{"formula": "decomposition of a surface-bound C6 chain to 2 CCC adsorbates on the (0001) surface of ruthenium", "case": "chain-C6: a chain of bare carbon atoms", "xc": "r2SCAN+rVV10//rev-vdW-DF2", "remark": "the same calculation in rev-vdW-DF2 missed its lab check", "Ea from the adsorbed reactant [eV]": 1.33}